Calculated properties

When a neutral missing Ga atom (V(Ga)) in tetragonal Ga2CuSc2 (P4/mbm) (30-site supercell) is calculated with r²SCAN, the DOS near EF (about ±0.4 eV) is 0.599 states/eV per atom.
We ran vdW-DF2 on tetragonal NiPdLaSb2 (P4/nmm) and found that its DOS near EF (about ±0.4 eV) is 0.461 states/eV per atom.
We ran rMS-RPBEl on an O substitutional on C (O(C)) (next to 6 V) in trigonal TaVCSi (P-3m1) (site fraction 1/8) and found that its DOS near EF (about ±0.4 eV) is 0.476 states/eV per atom.
When an In substitutional on Mg (In(Mg)) (site 2 of 2) in tetragonal Mg4CaBa5 (P4/mmm) (site fraction 1/16) is calculated with GGA-PBEsol, the DOS near EF (about ±0.4 eV) is 1.065 states/eV per atom.
We ran GGA-PBEsol on a neutral In vacancy in SrInSn4 (Immm) (24-atom cell) and found that its DOS near EF (about ±0.4 eV) is 0.438 states/eV per atom.
We ran GGA-PBEsol on Cd substituting for Ga (3-fold site) in Ba2Sr3InGa5 (P-6m2) (1 in 20) and found that its DOS near EF (about ±0.4 eV) is 0.584 states/eV per atom.
We ran r²SCAN+rVV10+SOC on a Ti substitutional on Hf (Ti(Hf)) in orthorhombic Rh5VHf2 (Pbam) (site fraction 1/8) and found that its DOS near EF (about ±0.4 eV) is 0.652 states/eV per atom.
When RhPd4Pt4 (Cm) is calculated with GGA-PBEsol, the DOS near EF (about ±0.4 eV) is 1.637 states/eV per atom and the enthalpy of mixing ΔH_mix from the I4/mmm end members RhPt8 and RhPd8 is -21.06 meV atom⁻¹.
When monoclinic NiFe3 (P2/m) is calculated with r²SCAN, the DOS near EF (about ±0.4 eV) is 0.654 states/eV per atom, the spin polarization around the Fermi energy is -59.21 % and the largest atomic spin magnetic moment is 2.861 μ_B.
We ran GGA-PBEsol on a Ta substitutional on Fe (Ta(Fe)) (next to 8 Fe) in D03-ordered AlFe3 (site fraction 1/24) and found that its DOS near EF (about ±0.4 eV) is 1.052 states/eV per atom, its spin polarization around the Fermi energy is -12.10 %, its total spin moment per cell is 39.31 μ_B and its largest atomic spin magnetic moment is 2.385 μ_B.
When a neutral missing Sc atom (V(Sc)) (next to 2 Ge, 10 Sc and 3 Te) in hexagonal Sc10Ge3Te3 (P-62m) (32-site supercell) is calculated with HSE, the DOS near EF (about ±0.4 eV) is 0.650 states/eV per atom.
We ran BEEF-vdW on orthorhombic Ir5Hf3 (Pbam) and found that its DOS near EF (about ±0.4 eV) is 0.426 states/eV per atom.